Simulation summary

With r2SCAN+D3(BJ), we obtain for WMoSe₃Te [P3m1, No. 156] a calculated E_g of 0.6 eV.

With HSE06 hybrid DFT, we obtain for Co₄Rh [I4/m, No. 87] a calculated E_g of 0.0 eV.

Calculations on Ga₄Cd [C2/m, No. 12] with HSE06 hybrid DFT yield a calculated E_g of 0.0 eV.

Calculations on CsKSb2O4 [C2] with r2SCAN meta-GGA yield a calculated E_g of 2.7 eV.

Calculations on Co₅Al [Amm2, No. 38] with DFT-LDA yield a calculated E_g of 0.0 eV.

Calculations on LaBiO2Br2 [P4mm] with SCAN yield a calculated E_g of 2.4 eV.

With DFT (PBEsol), we obtain for CdMg₃ZnS₂Te₃ [Cm, No. 8] ((001) in-plane biaxial strain of -2.4%) a calculated E_g of 1.1 eV.

Calculations on Ta₂S₅ [C2/m, No. 12] with HISS+SOC yield a calculated E_g of 0.6 eV.